Calculated properties

With r2SCAN+rVV10, we obtain for monoclinic As₂SeS₂ (#14) (for T = 300 K) an a-axis lattice thermal conductivity of 0.85 W/(m·K), a κL along b of 1.3 W/(m·K) and a lattice part of the thermal conductivity along c of 2.3 W/(m·K).